Computed values

a freestanding (-111)-oriented monoclinic ZrO2 (P21/c) thin film with a thickness of 6 cation layers (with 2 H2O taken up on each face, doped with 1 Ti for Zr per 44 Å² cell, dopants in the second cation layer) was studied in r²SCAN+rVV10 (remark: this method missed its lab check), where its ΔE_seg(Ti) referenced to the slab centre (favourable if < 0) equals -0.024 eV per Ti.